DFT results

At the PBEsol level, the point defect H_i× in trigonal Al2Cu in #164 (in-plane biaxial strain of +2%, (0001) orientation (pseudocubic {111}), 27-atom simulation cell) shows a mean density of states in a window of roughly ±0.4 eV centred on EF of 0.274 states/eV per atom.

At the r2SCAN level, the point defect Ta_Ti (8-fold site) in hexagonal Nb3Si6Ti7 in #189 (7.14% Ta substitution) shows a mean density of states in a window of roughly ±0.4 eV centred on EF of 0.782 states/eV per atom.

At the r2SCAN level, the point defect Li_Cu in cubic Cu2Na in #227 (1 out of 16) shows a mean density of states in a window of roughly ±0.4 eV centred on EF of 0.274 states/eV per atom.

According to PBEsol, the point defect v_Ti× in orthorhombic NbSi4Ti in #38 (30-atom host supercell) has a mean density of states in a window of roughly ±0.4 eV centred on EF of 0.319 states/eV per atom.

According to GFN1-xTB (tight binding), the point defect Sb_Sn in trigonal ordered Sn0.125Ge0.625Si0.25 in #156 (1 out of 4) has a mean density of states in a window of roughly ±0.4 eV centred on EF of 0.137 states/eV per atom.

At the PBE level, the point defect Nb_Mo in orthorhombic MoTa in #65 (25% Nb substitution) shows a mean density of states in a window of roughly ±0.4 eV centred on EF of 0.865 states/eV per atom.

At the r2SCAN level, trigonal Co3Ge2SiTi3 in #143 shows a mean density of states in a window of roughly ±0.4 eV centred on EF of 0.661 states/eV per atom.

According to optB88-vdW, TaNbC2 in P-6m2 has a mean density of states in a window of roughly ±0.4 eV centred on EF of 0.416 states/eV per atom.

According to PBE, monoclinic ClNb2S5Se2Sn2 in #8 (pair in the far arrangement) has a mean density of states in a window of roughly ±0.4 eV centred on EF of 0.416 states/eV per atom.

At the PBE level, the point defect Mg_Y× in C14 Mg2Y in #194 (36-atom host supercell) shows a mean density of states in a window of roughly ±0.4 eV centred on EF of 0.951 states/eV per atom.

According to PBEsol, the point defect C_N (site 2 of 4) in trigonal MoN2Ta in #156 (1 out of 16) has a mean density of states in a window of roughly ±0.4 eV centred on EF of 0.291 states/eV per atom.

At the LDA level, Ta substituting for Nb (site 2 of 2) in NbSiC2 in P3m1 (1 in 8) shows a mean density of states in a window of roughly ±0.4 eV centred on EF of 0.290 states/eV per atom.